First-principles data

Task: estimate the r2SCAN result for Pd2In3 in P-3m1 (uniaxial strain ε = +2.4% along [0001]) (remark: doubtful).
Answer: E(ε) − E(0) 4.347 meV/atom

Q: What does r2SCAN give for CaMg2P2 in P-3m1 (-1.2% uniaxial strain along [0001])?
A: The E(ε) − E(0) is 0.975 meV/atom and the σ (uniaxial, tension positive) is -1.181 GPa.

Q: What does SevenNet-0 (machine-learned potential) give for molybdenum monoarsenide in P-6m2 (uniaxial strain ε = -1% along [0001])?
A: The E(ε) − E(0) is 0.826 meV/atom and the σ (uniaxial, tension positive) is -1.635 GPa.

Q: What does PET-OMat-S (machine-learned potential) give for ordered Mg0.25Cd0.75S0.5Se0.5 in R3m ((0001) biaxial strain, ε_∥ = +2%, ε_⊥ = 0)?
A: The E(ε) − E(0) is 7.844 meV/atom and the avg. in-plane stress (+ = tension) is 2.765 GPa.

Task: estimate the vdW-DF result for Hf2SnS4Se2 in P-3m1 (+3.6% shear deformation between [0001] and [1-100]).
Answer: E(ε) − E(0) 0.443 meV/atom and shearing stress (τ) 0.142 GPa

Task: estimate the r2SCAN result for ordered CaCuP0.5As0.5 in P-6m2 (uniaxial strain ε = +0.8% along [1-100]).
Answer: E(ε) − E(0) 0.593 meV/atom and σ (uniaxial, tension positive) 1.302 GPa

Q: What does LDA give for MgAs2O6 in P-31m (uniaxial strain ε = -0.8% along [11-20])?
A: The E(ε) − E(0) is 0.576 meV/atom and the σ (uniaxial, tension positive) is -2.308 GPa.

Q: What does LAK give for Ga4Sb3P in P-43m (-1.5% uniaxial strain along [111])?
A: The E(ε) − E(0) is 2.128 meV/atom and the σ (uniaxial, tension positive) is -1.740 GPa.

Task: estimate the PET-MAD-S 1.6 (machine-learned potential) result for K2HgSnSe4 in I-42m (+1.5% biaxial strain in the (001) plane).
Answer: E(ε) − E(0) 1.764 meV/atom and avg. in-plane stress (+ = tension) 0.641 GPa

Task: estimate the PBEsol0+SOC result for ordered In0.6Ga0.4P0.6Sb0.4 in R3m (uniaxial strain ε = +3% along [1-100]).
Answer: E(ε) − E(0) 7.013 meV/atom and σ (uniaxial, tension positive) 2.464 GPa

Q: What does PET-OMat-S (machine-learned potential) give for MgYScPt2 in I-4m2 (under biaxial strain of +1.5% in the (001) plane)?
A: The E(ε) − E(0) is 3.144 meV/atom and the avg. in-plane stress (+ = tension) is 1.558 GPa.

Task: estimate the PBEsol result for BeZnSe2 in R3m (uniaxial strain ε = +2% along [0001]).
Answer: E(ε) − E(0) 2.834 meV/atom and σ (uniaxial, tension positive) 2.514 GPa

Task: estimate the r2SCAN result for GeSiO4 in I41md (-1% uniaxial strain along [110]).
Answer: E(ε) − E(0) 0.687 meV/atom and σ (uniaxial, tension positive) -2.574 GPa

Q: What does r2SCAN give for TlSbF4 in C2 (under biaxial strain of -2% in the (001) plane)?
A: The E(ε) − E(0) is 1.250 meV/atom and the avg. in-plane stress (+ = tension) is -0.526 GPa.

Q: What does PET-OMat-S+D3(BJ) (machine-learned potential) give for Bi3SbSe2Te4 in R3m (uniaxial strain ε = -1.5% along [1-100])?
A: The E(ε) − E(0) is 0.823 meV/atom and the σ (uniaxial, tension positive) is -0.545 GPa.

Task: estimate the PET-OMAD-S (machine-learned potential) result for ordered AlP0.5Sb0.5 in P3m1 ((0001) biaxial strain, ε_∥ = +3%, ε_⊥ = 0).
Answer: E(ε) − E(0) 19.12 meV/atom and avg. in-plane stress (+ = tension) 3.955 GPa

Task: estimate the MACE-MPA-0 (machine-learned potential) result for rock-salt TiN in Fm-3m (+1.2% biaxial strain in the (111) plane).
Answer: E(ε) − E(0) 3.874 meV/atom and avg. in-plane stress (+ = tension) 5.382 GPa

Q: What does r2SCAN give for cubic TiS2 in Fd-3m (-2.25% biaxial strain in the (110) plane)?
A: The E(ε) − E(0) is 7.494 meV/atom and the avg. in-plane stress (+ = tension) is -2.806 GPa.

Q: What does CHGNet 0.3.0 (machine-learned potential) give for CeFeGe3 in I4mm (uniaxial strain ε = -1% along [001])?
A: The E(ε) − E(0) is 0.274 meV/atom and the σ (uniaxial, tension positive) is -0.458 GPa.

Task: estimate the PBEsol result for magnesium cyanamide in P63/mmc (+6.75% shear deformation between [1-100] and [0001]).
Answer: E(ε) − E(0) 0.729 meV/atom and shearing stress (τ) 0.489 GPa

Q: What does PET-OMat-S+D3(BJ) (machine-learned potential) give for ordered Hg0.125Zn0.875S0.75Te0.25 in P3m1 (under biaxial strain of +1% in the (0001) plane)?
A: The E(ε) − E(0) is 1.606 meV/atom and the avg. in-plane stress (+ = tension) is 1.139 GPa.

Task: estimate the PBEsol result for chalcopyrite copper aluminium diselenide in I-42d (uniaxial strain ε = +2.25% along [110]).
Answer: E(ε) − E(0) 2.635 meV/atom and σ (uniaxial, tension positive) 1.764 GPa

Task: estimate the PET-MAD-S 1.6 (machine-learned potential) result for HgNi in Pm-3m (under biaxial strain of -1.5% in the (001) plane).
Answer: E(ε) − E(0) 0.389 meV/atom and avg. in-plane stress (+ = tension) -0.232 GPa

Task: estimate the vdW-DF-cx result for Pb4SnS4Se in R-3m (under biaxial strain of +1% in the (0001) plane).
Answer: E(ε) − E(0) 1.205 meV/atom and avg. in-plane stress (+ = tension) 0.763 GPa